Calculated properties

r2SCAN+U+rVV10 run on popovite (Cu5O2(AsO4)2), (111) surface plane finished: surface energy γ = 0.79 J/m^2